Crystal  Space group  Theory  Heat of formation [eV/atom]
GaIn₅N₆  Cm, No. 8  PET-MAD-S 1.6 (machine-learned potential)  -0.19